amorphous InGaZnO₄ with an amorphous Al₂O₃ overlayer, O atom (bonded to 1 H at 0.99 Å, 1 Ga at 1.91 Å and 1 Zn at 1.98 Å; bonded to the added H; 1.5 Å into the amorphous InGaZnO4 from the interface) at Fe on Ga's site with added H (charge +1; spin moment 5 μB; 1.6 Å into the amorphous InGaZnO4 from the interface) in a stack
functional: r2SCAN ΔSCF on HSE06 geometries
remark: atoms' shifts narrowly missed their lab check; one small model of the interface; the mean of any spin-split line
core-level O 1s binding-energy shift (relative to the mean line inside the amorphous InGaZnO4 without the defect): 1.81 eV

amorphous InGaZnO₄ surface with 6.9 OH groups per square nanometer, reaction OH* + HCOOH → O2CH* + H2O (surface group's replacement), lateral cell size 1.16 nm²
functional: HSE06-D3(BJ)//r2SCAN+rVV10
remark: not checked against measurements; one patch of a glass that a learned potential made
reaction energy (from the separated reactants to the separated products): -0.52 eV
reaction energy (from the separated reactants to the adsorbed products, before desorption): -1.10 eV
desorption energy of the gaseous product: 0.57 eV

amorphous In-Ga-Zn oxide (In:Ga:Zn = 3:1:2), O atom (bonded to 2 In and 1 Zn; 2.72 Å from the defect) at an O vacancy holding two H (charge 0; as two H on metals; the missing O was bonded to 2 In, 1 Ga and 1 Zn; nearest metals In at 2.0 Å, In at 2.2 Å, Ga at 2.3 Å, Zn at 2.8 Å and Ga at 3.3 Å)
functional: DFT-r2SCAN
remark: not checked against measurements; a learned potential made the glass; includes a lasting rearrangement of the glass; with the core hole its sign may differ
initial-state O 1s binding-energy shift (relative to its element's mean in the defect-free film): -0.56 eV
initial-state O 1s binding-energy shift (relative to the same atom without the defect): 0.11 eV

bare monoclinic HfO₂(001) substrate, ordered monolayer of the phosphonic acid C6H6F9O3P (R-PO(OH)2 → RPO3H* + H*, R = 1H,1H,2H,2H-perfluorohexyl, H* on a surface anion), 3.79 molecules/nm², 1 per cell
functional: optB88-vdW on rev-vdW-DF2 geometries
remark: not checked against measurements; the surface may rebuild to a lower form
reaction energy per molecule (from the uncoated surface and the gas, negative if favourable): -4.31 eV

Cl on O's site in amorphous In-Ga oxide (In:Ga = 1:1), charge +1, as a chloride ion, with Cl bonded to In at 2.50 Å, In at 2.55 Å
functional: DFT-r2SCAN
remark: a learned potential made the glass
highest harmonic wavenumber of the defect's atoms, with the host held: 289 cm-1
Bader charge of that Cl: -0.64 e

aqueous [AsO(C2O4)(OH)]²⁻, distorted seesaw, singlet, ligand bound by 2 carboxyl O; ligand, in any protonation state: oxalate
functional: ωB97M-V/SMD//B3LYP-D4 with no outer waters
lowest Wiberg bond order from As to the ligand's carboxyl O: 0.09
highest Wiberg bond order from As to the ligand's carboxyl O: 0.43
Wiberg bond order from As to oxo: 1.22
Wiberg bond order from As to hydroxide: 0.71

GaAs (F-43m), gold on the gallium sublattice at the As-core 30° Shockley partial dislocation, Burgers vector 1/6⟨112⟩, line along ⟨110⟩, glide plane (111), core structure: glide set, with its core atoms paired along the line, one defect per 16.0 Å of line
functional: HSE06 on r2SCAN geometries
remark: the same calculation in r2SCAN missed its lab check in Si
binding energy to the dislocation (positive if they attract, charge 0): 1.34 eV

gallium zinc oxide (amorphous, 1 Ga per 1 Zn), O atom (bonded to 2 Ga and 1 Zn; 3.00 Å from the defect) at an O vacancy (charge 0; the missing O was bonded to 2 Ga and 1 Zn; nearest metals Ga at 1.6 Å, Zn at 1.7 Å, Ga at 2.8 Å, Zn at 3.0 Å and Ga at 3.2 Å)
functional: DFT-r2SCAN
remark: such values missed their lab check; a learned potential made the glass
quadrupole coupling C_Q of ¹⁷O: 5.09 MHz
field-gradient asymmetry η: 0.21

vertical stack of monolayer HfSe₂ (top) and polar monolayer CuBiP₂Se₆ (bottom), √3 × √3 R30° on 1 × 1, polar layer strained to fit, switching from the away-from-HfSe₂ to the toward-HfSe₂ dipole state
functional: HSE06-D3(BJ) on r2SCAN+rVV10 geometries
remark: not checked against measurements
change in the electrostatic potential step (vacuum above minus below): 0.577 V

amorphous oxide with a metal composition of In:Ga:Zn = 1:3:6, Zn atom (bonded to 4 O; 4.00 Å from the defect) at an O vacancy (charge 0; the missing O was bonded to 1 In, 1 Ga and 2 Zn; nearest metals In at 1.6 Å, Ga at 1.9 Å, Zn at 2.1 Å, Zn at 2.1 Å and Zn at 3.5 Å)
functional: DFT-r2SCAN
remark: such values missed their lab check; a learned potential made the glass
quadrupole coupling C_Q of ⁶⁷Zn: 26.7 MHz
field-gradient asymmetry η: 0.58

polar orthorhombic (Pca21) Hf0.5Zr0.5O2 with La on 3.12% of the cation sites, Gd on 3.12% of the cation sites and compensating vacancies on 1.56% of the O sites, stress-free, one quasi-random Hf15Zr15LaGdO63 cell, uniform polarization reversal with oxygen crossing the cation planes, through Pbcm
functional: HSE06 on r2SCAN+rVV10 geometries
remark: not checked against measurements
switching barrier: 165.8 meV per formula unit

clean Ta(110) surface, surface Ta atom (bonded to H and 10 Ta; level with the adsorbate-free surface's top heavy atom; one of 3 alike) beside reacted SiH3(NiPr2) (split into C6H14NSi (on Ta) and 3 × H (on Ta)), at a coverage of 0.81/nm²
functional: PBEsol ΔSCF on r2SCAN+rVV10 geometries
remark: its lab check passed, but had no case like this; other products may be lower
core-level Ta 4f7/2 binding energy (from the Fermi level, calibrated to one measured line): 21.85 eV
core-level Ta 4f7/2 binding-energy shift (relative to the substrate's own line): 0.29 eV